First-principles data

Cs3(SeH)Se (P21/c) was studied in r²SCAN+rVV10, where its density equals 3.97 g cm⁻³, its formation energy ΔEcp relative to the most competing phases equals 48 meV per atom and its atomization energy per atom equals 2.74 eV per atom.